DFT results

- MnAu14Ge in Amm2, neutral Mn-on-Au antisite (site 6 of 7), 32-atom cell, from the pure elements: DFT-PBEsol energy of formation -0.1 eV
- Si₂CGe in Pm, neutral point defect V_Si (site 8 of 8), 32-atom supercell, referenced to the pure elements: AM05 (remark: doubtful: it includes the strain energy of another functional's geometry) energy of formation 1.2 eV
- Rb₂AgBr₃ (rubidium silver bromide) in Pnma, neutral point defect V_Br (site 2 of 3), 48-atom supercell, referenced to the pure elements: DFT (LDA) (remark: doubtful: it includes the strain energy of another functional's geometry) energy of formation 4.0 eV
- intermetallic MoNiAu₂ in P4mm, neutral point defect Mo_Ni, 32-atom supercell, referenced to the pure elements: DFT-PBEsol (remark: doubtful: the cells may differ in a second way, such as a distortion that only some of them made, so their differences needn't come from the stated change) energy of formation 0.6 eV
- BaCuBiTe3 in P-1, neutral Bi vacancy, 36-atom cell, from the pure elements: r2SCAN+D3(BJ)-ATM (remark: doubtful: it includes the strain energy of another functional's geometry) energy of formation 2.0 eV
- CdZn3Te4 in R3m, neutral Cu interstitial, 32-atom cell, from the pure elements: DFT (LDA) (remark: doubtful: it includes the strain energy of another functional's geometry) energy of formation 1.9 eV
- MnFe2Al in F-43m, neutral Al-on-Mn antisite, 32-atom cell, from the pure elements: rMS-RPBEl (remark: doubtful: it includes the strain energy of another functional's geometry) energy of formation -5.5 eV
- WCo₄NiSi₉ (tungsten cobalt nickel silicide) in R3m, neutral point defect V_Si (site 5 of 9), 45-atom supercell, referenced to the pure elements: DFT-HSE06 (remark: doubtful: it includes the strain energy of another functional's geometry) energy of formation 2.8 eV